orthorhombic Al1 Co1 Ni1 Rh1 [No. 47] by HSE06 (remark: doubtful) -> frequency of the highest optical mode at Γ in the computed cell 340.9 cm⁻¹
tetragonal ordered Ta0.5Nb0.5Co3Al2 [No. 139], ε_biax = -0.75% in the (001) plane by MACE-MPA-0 (machine-learned potential) -> atomic volume 12 Å3/atom
Pb3STe2 [P-3m1] by GW (G₀W₀@r²SCAN) -> calculated band-gap energy 1.0 eV
orthorhombic As2 B3 Sb1 [No. 44] by r²SCAN (remark: without LO-TO splitting) -> highest optical phonon frequency at Γ 684 cm⁻¹
orthorhombic Ga1 Lu2 Ni2 [No. 71] by MVS -> electronic density of states near the Fermi level (within about 0.2 eV) 0.529 states/eV per atom
VSi2 [P6222], on the lattice of HfSi2 by HISS -> electronic density of states near the Fermi level (within about 0.2 eV) 0.403 states/eV per atom
orthorhombic ordered KNa0.5Li0.5ZnTe2 [No. 21] by r²SCAN+D3(BJ)-ATM -> effective mass of electrons 0.20 m_e
tetragonal La1 Sb1 Sc1 [No. 129] by SevenNet-l3i5 (machine-learned potential) -> frequency of the highest optical mode at Γ in the computed cell 203.4 cm⁻¹
orthorhombic Ca1 Cd3 O4 [No. 65] by PBEsol -> formation energy per atom -1.6 eV per atom
orthorhombic Co6 Cr3 Ga2 In1 [No. 71] by r²SCAN -> electronic density of states near the Fermi level (within about 0.4 eV) 0.886 states/eV per atom, electron spin polarization in an energy window around EF 43.06 %, frequency of the highest optical mode at Γ in the computed cell 285.9 cm⁻¹, largest atomic spin magnetic moment 1.878 μ_B, mixing enthalpy with respect to Fm-3m CrCo2In and Fm-3m CrCo2Ga 11.59 meV atom⁻¹
hexagonal Al2 P1 Zr6 [No. 189] by PBEsol -> atomic volume 20 Å3/atom
tetragonal Br2 Cl4 Mo1 Rb2 [No. 139] by HSE06 -> largest atomic spin magnetic moment 1.518 μ_B